With r²SCAN0, we obtain for a Ge dopant on a P site (GeP) in Al4PAs3 (space group P-4m2, tetragonal) (1 in 4) (remark: doubtful) a M_tot per cell of 1 μB. Calculations on a (010)-oriented surface of Cd4HgS3Te2 (space group Cm, monoclinic) (4.3 Å film) with HISS (remark: doubtful: it includes the strain energy of another functional's geometry) yield a surface energy of 0.24 J/m2.